Calculated properties

Within PBEsol ΔSCF on r²SCAN+rVV10 geometries, a Cl atom (in Cl3Si; bonded to Si; one of 3 alike) of reacted SiCl4 (split into Cl3Si (on O) and Cl (on Al)) on α-Al2O3 with a hydroxylated (1-102) facet carrying terminal OH at 4.1 nm⁻² and bridged OH at 4.1 nm⁻² (adsorbate coverage of 0.82 per nm²) (remark: its lab check passed, but had no case like this; other products may be lower) is found to have a Cl 2p3/2 binding energy (referenced to the vacuum level of the adsorbate-free surface, calibrated to one measured line) of 205.93 eV. Within HSE06 ΔSCF on r²SCAN+rVV10 geometries, a Cl atom (in C6H18BiClSbSi2; bonded to Bi; accepting an H bond from O) of the adsorbed product of the step O-BiCl2* + Sb(SiMe3)3 → O-BiCl(Sb(SiMe3)2)* + SiMe3Cl (earlier: BiCl3 binds at O-H and loses Cl as HCl) on low-cristobalite SiO2 (101) facet terminated by single silanols at 4.9/nm² (adsorbate coverage of 0.61 per nm²) (remark: its lab check passed, but had no case like this; the product may have lower forms; less sure, as electrons probably drifted into a level that the hole pulls down) is found to have a Cl 2p3/2 binding energy (referenced to the vacuum level of the adsorbate-free surface, calibrated to one measured line) of 203.97 eV. A Cl atom (in Cl5W; bonded to W; Cl-W 2.27 Å; one of 3 alike) of reacted WCl6 (split into Cl5W (on Hf and O) and Cl (on Hf)) on amorphous HfO2 with 6.7 OH per nm² (coverage 0.84 per nm²) was studied in r²SCAN ΔSCF on r²SCAN+rVV10 geometries (remark: its lab check passed, but had no case like this; one small patch, and a learned potential made the glass; other products may be lower; less sure, as electrons probably drifted into a level that the hole pulls down), where its Cl 2p3/2 binding energy (referenced to the vacuum level of the adsorbate-free surface, calibrated to one measured line) equals 204.21 eV. A Cl atom (in Cl5W; bonded to W, and to Zr of the surface; one of 2 alike) of reacted WCl6 (split into Cl5W (on O and Zr) and Cl (on Zr)) on bare (-111) surface of monoclinic ZrO2 (adsorbate coverage of 0.75 per nm²) was studied in PBEsol ΔSCF on r²SCAN+rVV10 geometries (remark: its lab check passed, but had no case like this; other products may be lower; less sure, as electrons probably drifted into a level that the hole pulls down), where its Cl 2p3/2 binding energy (referenced to the vacuum level of the adsorbate-free surface, calibrated to one measured line) equals 204.40 eV. A Cl atom (in ClMoO2; bonded to Mo) of the adsorbed product of the step MoO2Cl2 → MoO2Cl* + Cl* on clean cubic TaN(100) in a distorted geometry (adsorbate coverage of 0.65 per nm²) was studied in PBEsol ΔSCF on r²SCAN+rVV10 geometries (remark: its lab check passed, but had no case like this; the thin slab distorts; the surface is metastable, as it has a lower form; the program warned about the relaxation's electronic state; the slab is probably too thin, so it may be 0.4 eV off; the product may have lower forms), where its Cl 2p3/2 BE (vs. E_F, one-point calibration to experiment) equals 198.23 eV. A Cl atom (bonded to Al, and to Ga of the surface) of intact adsorbed AlMe2Cl on bare GaN(10-10) (coverage 1.01 per nm²) was studied in HSE06 ΔSCF on r²SCAN+rVV10 geometries (remark: its lab check passed, but had no case like this; at best metastable, as a reacted form is lower), where its Cl 2p3/2 binding energy (referenced to the vacuum level of the adsorbate-free surface, calibrated to one measured line) equals 204.34 eV. Within r²SCAN ΔSCF on r²SCAN+rVV10 geometries, a Cl atom (bonded to Al, and to Si of the surface) of intact adsorbed AlMeCl2 on bare NiSi(010), in the setting Pnma, whose b is the shortest axis (coverage 0.89 per nm²) (remark: its lab check passed, but had no case like this; the thin slab distorts; the surface is metastable, as it has a lower form; at best metastable, as a reacted form is lower) is found to have a Cl 2p3/2 BE (vs. E_F, one-point calibration to experiment) of 199.51 eV. A Cl atom (bonded to Al, and to Zn of the surface; Cl-Al 2.38 Å, Cl-surface Zn 2.30 Å) of intact adsorbed AlCl3 on hydroxylated wurtzite ZnO(0001), with 5.6 bridging OH per nm² (coverage 0.92 per nm²) was studied in PBEsol ΔSCF on r²SCAN+rVV10 geometries (remark: its lab check passed, but had no case like this; the slab has an unscreened polarization field; partly dissociated, with a bond stretched by over 18%; the slab's own field lowers the top's lines by roughly 0.2 eV against the substrate's; at best metastable, as a reacted form is lower; a bond of the surface opens), where its Cl 2p3/2 binding energy (referenced to the vacuum level of the adsorbate-free surface, calibrated to one measured line) equals 202.13 eV. Within PBEsol ΔSCF on r²SCAN+rVV10 geometries, a Cl atom (bonded to Si, and to Ti of the surface) of intact adsorbed SiMe3Cl on clean anatase TiO2(101) surface (adsorbate coverage of 0.86 per nm²) (remark: its lab check passed, but had no case like this; at best metastable, as a reacted form is lower) is found to have a Cl 2p3/2 binding energy (referenced to the vacuum level of the adsorbate-free surface, calibrated to one measured line) of 205.09 eV.